HSE06 gives vacant As site near the boundary between Al2O3 and In0.5Ga0.5As(110) (9.1 Å into the In0.5Ga0.5As from interface 2, the lower (110) face of In0.5Ga0.5As against Al2O3, site bonded to 2 Ga + 2 In) (remark: one site in one model; one charge is only metastable; this method missed its lab check; includes rebonding) a vertical level above valence band of In0.5Ga0.5As (charge +2 to +1) of 0.20 eV, a relaxation energy after the vertical transition (charge +2 to +1) of 0.74 eV and a mass-weighted displacement ΔQ between the charge states (+2/+1) of 9.0 amu^½ Å.

HSE06 predicts that P vacancy near the interface of coherently strained In0.5Ga0.5As on InP(001) (interface 1, 2.3 Å into InP, 4×In coordination) (remark: one site in one model; one charge is only metastable; this method missed its lab check) has a vertical level above valence band of In0.5Ga0.5As (charge +1 to 0) of 1.10 eV, a relaxation energy after the vertical transition (charge +1 to 0) of 0.44 eV, a vertical level above valence band of In0.5Ga0.5As (charge 0 to +1) of 0.32 eV, a relaxation energy after the vertical transition (charge 0 to +1) of 0.34 eV and a mass-weighted displacement ΔQ between the charge states (+1/0) of 8.9 amu^½ Å.